DFT results

| compound | symmetry | functional | remark | result |
|---|---|---|---|---|
| InGaAlP3 | P3m1, no. 156 | GGA-PBEsol | - | mean electron effective mass 0.13 electron masses |
| Ni5PdCu2 | I4/mmm, no. 139 | r²SCAN | - | density of states within about 0.2 eV of the Fermi level 0.847 states/eV per atom; spin polarisation near the Fermi level -64.37 %; largest spin moment on one atom 0.667 μB |
| BaSr2MgO | P4/mmm, no. 123 | DFT-LDA | doubtful: the cell and its end members may not have kept one structure | energy of mixing from Ba3MgO and Sr3MgO in the Pm-3m structure -0.007 meV/atom |
| CuNO3 | R-3c, no. 167 | GGA-PBEsol | - | volume 9.7 Å³ per atom |